Crystal; Space group; Functional; Electronic density of states near the Fermi level (within about 0.4 eV) [states/eV per atom]
Nb5GaSb2; C2/c, monoclinic; DFT (LDA); 0.589